Al$_{3}$In$_{3}$P$_{5}$Sb [P3m1] / r²SCAN+rVV10 (remark: doubtful: it includes the strain energy of another functional's geometry) / formation enthalpy -0.40 eV/atom
Al$_{2}$NbPt [Cmmm] / HISS / DOS near E$_{F}$ (about ±0.4 eV) 0.332 states/eV per atom
Cd3Zn4S7 [R3m] / r²SCAN+rVV10 / mean atomic volume 21.7 Å³ per atom
OTiZr$_{3}$ [Pm-3m] / DFT (LDA) / DOS near E$_{F}$ (about ±0.2 eV) 0.849 states/eV per atom
wolframite-type O$_{4}$ScTa [P2/c], ε_[100] = -1%, uniaxial / DFT (r2SCAN) / frequency of the lowest Γ-point optical mode (negative values denote imaginary frequencies) 115.8 cm⁻¹ / mean electronic dielectric constant ε$_{∞}$ 4.661 / directionally averaged long-wavelength refractive index 2.159
HfSe$_{2}$ [R-3m] / r²SCAN+D3(BJ) (remark: without LO-TO splitting) / highest-frequency Γ mode without LO–TO splitting 221 cm⁻¹
S$_{3}$SeTaTi [P3m1] / r²SCAN+rVV10 / mean atomic volume 20.0 Å³ per atom
ε1-Cu3Ge [Pmmn] / PET-OMat-S (machine-learned potential) / frequency of the lowest Γ-point optical mode (negative values denote imaginary frequencies) 100.4 cm⁻¹